Computed values

Within r2SCAN, Cl on C's site in B4C (Cm) (on the 2a site with 4 B neighbours at a mean 1.56 Å) is found to have a distance from the Cl atom to its nearest neighbour, B (charge 0) of 1.85 Å, a displacement of the Cl atom from the lattice site (charge 0) of 0.24 Å, a distance from the Cl atom to its nearest neighbour, B (charge -2) of 1.85 Å and a displacement of the Cl atom from the lattice site (charge -2) of 0.24 Å.